Computed values

According to DFT-r2SCAN, CuPd5Ca6 in Immm, No. 71 has a resistivity times mean free path along worst axis of 21.8 ×10⁻¹⁶ Ω m².
At the DFT-r2SCAN level, CoNi2RhIr in P21/m shows a resistivity times mean free path along worst axis of 11.6 ×10⁻¹⁶ Ω m² and a spin polarisation of current of -23 %.
At the DFT-r2SCAN level, Ni5SrSb3 in Cmcm, No. 63 shows a resistivity times mean free path along worst axis of 32.8 ×10⁻¹⁶ Ω m².
At the DFT-r2SCAN level, Ti5Sc in C2/c, No. 15 shows a resistivity times mean free path along worst axis of 31.3 ×10⁻¹⁶ Ω m².
At the DFT-r2SCAN level, Pd2Mg3As2 in Pbcm, No. 57 shows a resistivity times mean free path along worst axis of 76.9 ×10⁻¹⁶ Ω m².
According to DFT-r2SCAN, AuPd6Zr in P4/mmm, No. 123 has a resistivity times mean free path along worst axis of 17.2 ×10⁻¹⁶ Ω m².
According to r2SCAN+rVV10, Ba4AlSb4 in P42/nmc has a resistivity times mean free path along worst axis of 48.4 ×10⁻¹⁶ Ω m².
According to DFT-r2SCAN, ZnPt3SrB in P6/mmm, No. 191 has a resistivity times mean free path along worst axis of 22.2 ×10⁻¹⁶ Ω m².
At the DFT-r2SCAN level, TiPd2Cu in P4/mmm shows a resistivity times mean free path along worst axis of 20.5 ×10⁻¹⁶ Ω m².
At the DFT-r2SCAN level, InCo4 in I4/m, No. 87 shows a resistivity times mean free path along worst axis of 10.2 ×10⁻¹⁶ Ω m² and a spin polarisation of current of 79 %.
According to DFT-r2SCAN, Au4Ca4Ba in P42/n, No. 86 has a resistivity times mean free path along worst axis of 35.8 ×10⁻¹⁶ Ω m².
According to DFT-r2SCAN, Ir2MgLa2 in Immm, No. 71 has a resistivity times mean free path along worst axis of 19.4 ×10⁻¹⁶ Ω m².
According to DFT-r2SCAN, Hf8ON2 in C2/m, No. 12 has a resistivity times mean free path along worst axis of 29.2 ×10⁻¹⁶ Ω m².
According to DFT-r2SCAN, NiCo2Sc4 in R-3m, No. 166 has a resistivity times mean free path along worst axis of 16.5 ×10⁻¹⁶ Ω m².
According to DFT-r2SCAN, ZrTi2Ni2Pd2As4 in Pm has a resistivity times mean free path along worst axis of 98.5 ×10⁻¹⁶ Ω m².
According to DFT-r2SCAN, Cu2NbTiSi4 in P4mm, No. 99 has a resistivity times mean free path along worst axis of 108 ×10⁻¹⁶ Ω m².